{"formula": "tetragonal Hf0.5Zr0.5O2:La,P (P42/nmc, 3.12% La and 3.12% P relative to all cations)", "case": "fully relaxed Hf15Zr15LaPO64 supercell, one special quasi-random structure", "xc": "r2SCAN+rVV10", "effective coordination number of lanthanum": 7.8, "mean La bond length [Å]": 2.407, "effective coordination number of hafnium": 6.4, "mean Hf bond length [Å]": 2.130, "effective coordination number of zirconium": 6.6, "mean Zr bond length [Å]": 2.144}
{"formula": "gallium(III) arsenide", "case": "Be-O pair (BeGa–OAs), charge -1, spin 1/2, about Cs symmetry, nucleus: Ga with 4 As at 2.45 to 2.46 Å, 4.05 Å from the atom with the most spin, mean of 2 alike", "xc": "r2SCAN on HSE06 geometries", "remark": "this charge is never the stable one", "atomic spin population (Voronoi partitioning) [electrons]": 0.025}